PBE+D3(BJ) predicts that trigonal TaWS₂Se₂ (No. 156) (uniaxially strained by +2.4% along [11̄00]) (remark: doubtful: the average over energy may be far from the value at the Fermi level itself, and can even change the other way) has an average DOS within approximately ±0.4 eV of the Fermi level of 0.349 states/eV per atom.